We ran DFT (PBEsol) on orthorhombic indium monosulfide (Pnnm, #58) (remark: doubtful: it relaxed to a cell whose proportions differ from the given one's by over 8%) and found that its median energy of the optical transitions is 3.754 eV.
When BaSrZr2O6 (Amm2) (-2% biaxial strain in the (100) plane) is calculated with mBJ (remark: doubtful: the result may have an error that comes from the set-up or the analysis), the hole mass (harmonic mean over directions) is 1.481 m_e.
We ran DFT (PBEsol) on monoclinic Ag₂ZnSiSSe₃ (Cm, #8) and found that its energy of formation is -0.4 eV/atom.
When EuPtAl2 (R3m) is calculated with MACE-MPA-0 (machine-learned potential), the bulk modulus is 68 GPa.
When cubic AuPAs (P2₁3, #198) is calculated with DFT (PBEsol) (remark: without LO-TO splitting), the top optical phonon is 325 cm-1.
When RaPtCl6 (R-3m) is calculated with r2SCAN+rVV10, the energy of formation is -1.5 eV/atom.
We ran DFT (PBEsol) on monoclinic MnCo₂Bi₃S₆ (C2/m, #12) and found that its energy of formation is -0.4 eV/atom.
When monoclinic Ta₃Si₄Ge₂ (C2, #5) is calculated with PET-OMAD-S (machine-learned potential), the shear modulus (Hill average) is 120.8 GPa, the Young's modulus (Hill average) is 294.1 GPa, the Poisson's ratio (Hill average) is 0.217, the longitudinal speed of sound in a polycrystal is 5.791 km/s, the transverse speed of sound in a polycrystal is 3.481 km/s and the elastic Debye temperature is 466.7 K.
When monoclinic C₂₈H₂₂O₂S₄ (P2₁/c, #14) is calculated with r2SCAN+D3(BJ), the shortest distance from C to its first shell of neighbours is 1.078 Å and the longest distance from C to its first shell of neighbours is 1.440 Å.
We ran DFT (PBEsol) on tetragonal CuAuLi₈ (I4₁/a, #88) (+1% biaxial (001) strain at constant perpendicular cell length) and found that its density of states within about 0.4 eV of the Fermi level is 0.373 states/eV per atom, its energy relative to the unstrained cell is 0.580 meV/atom and its mean in-plane stress, positive in tension is 0.570 GPa.
We ran Tersoff (force field) on rhombohedral SiGe₄ (R-3m, #166) (+2% biaxial (11-20) strain at constant perpendicular cell length) and found that its energy relative to the unstrained cell is 10.48 meV/atom and its mean in-plane stress, positive in tension is 3.641 GPa.
We ran HSE06 hybrid DFT on NiCo3Ge3Si (R3) and found that its volume is 12 Å³/atom.